Simulation summary

When a C atom (in a molecule with no bond to the surface; bonded to O and 2 C; one of 2 alike) of intact adsorbed acetylacetone (enol) on α-cristobalite SiO2(101) surface with 4.9 single silanol groups per nm² (coverage 0.61 per nm²) is calculated with HSE06 ΔSCF on r2SCAN+rVV10 geometries (remark: its lab check passed, but had no case like this), the C 1s XPS peak position on a binding-energy scale zeroed at the adsorbate-free surface's vacuum level and calibrated with one measured line is 293.41 eV.
When a C atom (bonded to 3 H and Si; one of 3 alike) of intact adsorbed SiMe3(OMe) on O(2×1)/Mo(110) with threefold-hollow adsorption at θ_O = 0.5 (coverage 0.89 per nm²) is calculated with r2SCAN ΔSCF on r2SCAN+rVV10 geometries (remark: its lab check passed, but had no case like this; at best metastable, as a reacted form is lower), the C 1s BE (vs. EF, one-point calibration to experiment) is 284.14 eV.